First-principles data

tetragonal LaAgIn₃ (I4mm, #107) / BEEF-vdW / density of states within about 0.2 eV of the Fermi energy: 0.347 states/eV per atom
hexagonal ZrAuIn (P6₃mc, #186) / GGA-PBEsol / density of states within about 0.2 eV of the Fermi energy: 0.321 states/eV per atom / Voigt–Reuss–Hill shear modulus: 54.09 GPa / VRH-averaged elastic modulus E: 139.9 GPa / elastic constant C11: 217.7 GPa / elastic constant C12: 112.5 GPa / elastic constant C13: 71.19 GPa
Nb6RhAu (Pm-3) / mBEEF / density of states within about 0.2 eV of the Fermi energy: 0.915 states/eV per atom
tetragonal VW₂ (I4/mmm, #139) / optB88-vdW / density of states within about 0.2 eV of the Fermi energy: 0.457 states/eV per atom / Fermi velocity averaged over the Fermi surface: 6.860 10⁵ m/s